{"formula": "3R-moly disulfide", "case": "Ge at the Mo position (GeMo)", "xc": "DD-RSH-CAM", "d_min(Ge–S), q = 0 [Å]": 2.40, "magnitude of the Ge displacement from its lattice site for defect charge 0 [Å]": 0.01}
{"formula": "1T-hafnium(IV) sulfide", "case": "Ge at the Hf position (GeHf)", "xc": "HSE06 hybrid DFT", "d_min(Ge–S), q = -2 [Å]": 2.55, "magnitude of the Ge displacement from its lattice site for defect charge -2 [Å]": 0.01}